First-principles data

1. CuAl4 (C2/m): PET-OMAD-S (machine-learned potential) Hill-averaged shear modulus GH 32.56 GPa, modulus of elasticity (Hill average) 87.08 GPa, Poisson's ratio νH in the Hill approximation 0.337, polycrystalline longitudinal elastic wave velocity vl 5.905 km s⁻¹, vt (polycrystal) 2.928 km s⁻¹, elastic Debye temperature θD 396.8 K
2. LiNbO3-type ZnGeO₃ (R3c, rhombohedral): PBEsol+D3 lowest photon energy hν with α ≥ 10 μm⁻¹ 3.659 eV, power reflection coefficient at 589 nm 15.54 %, real refractive index (589 nm) 2.301, k (589 nm) 0.018, real refractive index (193 nm) 2.277, k (193 nm) 0.715
3. ordered Ta₂.₅Nb₂.₅Mn (Pmmm, orthorhombic), 1 + 1 superlattice: GGA-PBEsol theoretical bandgap 0.0 eV
4. YbKSe₂ (P6₃/mmc, hexagonal): GGA-PBEsol harmonic average of the effective mass of holes over crystal directions 0.456 mₑ